Simulation summary

Cs$_2$LiLuAs$_2$ in Ibam by r2SCAN+rVV10 shifted to the HSE06 gap → calculated energy difference ΔE (absorption onset minus band gap) 0.56 eV, threshold energy for direct absorption of 10 per micrometer 2.84 eV, direct absorption coefficient at 589 nm 0.00 per μm, ideal solar cell efficiency for a 0.5 μm thick absorber with direct absorption only 12.7 %
CsLi$_2$(OH)$_3$ in P2$_1$/m by r2SCAN → stiffness coefficient c$_{11}$ 45.7 GPa, stiffness coefficient c$_{12}$ 15.9 GPa, stiffness coefficient c$_{13}$ 12.5 GPa, stiffness coefficient c$_{22}$ 78.8 GPa, stiffness coefficient c$_{23}$ 19.7 GPa, stiffness coefficient c$_{33}$ 44.9 GPa
La2PdGa7 in P-4m2 by r2SCAN → volume 19.9 Å³/atom
LaPdAl in Pnma by r2SCAN → real relative permittivity (n² − k²) at 633 nm -1.9, imaginary part of the relative permittivity at 633 nm 19
CaSiN$_2$ in P2$_1$/c by r2SCAN shifted to the HSE06 gap → threshold energy for direct absorption of 1 per micrometer 5.38 eV, calculated energy difference ΔE (absorption onset minus band gap) 0.31 eV, threshold energy for direct absorption of 10 per micrometer 5.68 eV, direct absorption coefficient at 589 nm 0.00 per μm, ideal solar cell efficiency for a 0.5 μm thick absorber with direct absorption only 0.0 %
HfZrAg in I4mm by r2SCAN → formation enthalpy -0.10 eV atom⁻¹
Sr$_4$Au$_3$Bi in I4/mmm by r2SCAN → zz component of the Sr electric-field-gradient tensor in its principal axis system 1.81 ×10²¹ V/m², strontium electric field gradient (EFG) asymmetry parameter 0.05, magnitude of the Sr quadrupole coupling constant 13.4 MHz, highest NQR transition frequency for Sr 2.23 MHz, zz component of the Bi electric-field-gradient tensor in its principal axis system 8.56 ×10²¹ V/m², bismuth electric field gradient (EFG) asymmetry parameter 0.00
V4O7 in P-1 by r2SCAN+U → bulk/shear modulus ratio 2.35, longitudinal acoustic velocity 8.51 km s⁻¹, transverse sound velocity 4.44 km s⁻¹, Debye-averaged speed of sound 4.96 km s⁻¹, Debye temperature (Θ$_D$) 682 K, minimum lattice thermal conductivity 2.1 W/m·K [observed: Debye temperature 729 K]